Compound  Space group  Case  Method  Remark  Result
WMoIn2As2  C2/m  (100)-oriented surface, 14.0 Å thick film  DFT (PBE)  -  D(E) averaged from about 0.2 eV below to about 0.2 eV above EF 0.645 states/eV per atom
SnSi2Ge3  I-4m2  with +1% equibiaxial strain applied parallel to (001)  HSE06@PBE  -  computed width of the largest electronic gap close to EF 0.818 eV; computed E_LUMO − E_HOMO 0.818 eV
NaSb  P2_1/c  neutral interstitial O atom, Sb-rich case, periodic cell with 32 atoms  RPBE  doubtful: it includes the strain energy of another functional's geometry  E_form -1.79 eV
Pt3NiSi4  P2_1/m  (010)-oriented surface, 3.5 Å thick film  r2SCAN+rVV10  -  D(E) averaged from about 0.2 eV below to about 0.2 eV above EF 0.363 states/eV per atom
Hg2PBr  R3m  neutral Br-on-P antisite, 28-atom cell, from the pure elements  DFT (PBE)  -  E_form -1.78 eV
NiAl (nickel monoaluminide)  R-3m  (10-10)-oriented surface, 5.5 Å thick film  r2SCAN+rVV10  -  surface energy σ 2.05 J/m^2
HfSnS4  C2/m  nanosheet, 2L  PBE+D3(BJ)  -  cleaving energy 0.35 J/m^2
SiGe3O8  C2  -  PBE+D3(BJ)  doubtful: it includes the strain energy of another functional's geometry  ΔH_mix relative to GeO2 (P41212) and SiO2 (P41212) 6.301 meV/atom